According to GGA-PBEsol, a neutral Co vacancy (site 1 of 2) in Co2AuSn (Pmmm) (under +1% of biaxial strain in the (100) plane ({110} on the underlying tetragonal axes), 32-atom cell) has a density of electronic states g(E) within roughly 0.4 eV on either side of the Fermi level of 1.129 states/eV per atom, a spin polarization near the Fermi level of -45.22 %, a net magnetic moment of the simulation cell (spin only) of 8.912 μ_B and a maximum local spin moment of 0.884 μ_B.
At the HSE06 hybrid DFT level, Sn6 V6 Y1 (#191) shows a density of electronic states g(E) within roughly 0.4 eV on either side of the Fermi level of 0.361 states/eV per atom.
According to HSE06 hybrid DFT, a neutral vacant nitrogen site (Va_{N}) in La1 N2 (#139) (24-atom cell) has a density of electronic states g(E) within roughly 0.4 eV on either side of the Fermi level of 0.400 states/eV per atom.
At the N12 level, Hf substituting for Al in NiAl2O4 (I41/amd) (1 in 8) shows a density of electronic states g(E) within roughly 0.4 eV on either side of the Fermi level of 0.327 states/eV per atom, a spin polarization near the Fermi level of -99.32 %, a net magnetic moment of the simulation cell (spin only) of 7 μ_B and a maximum local spin moment of 1.434 μ_B.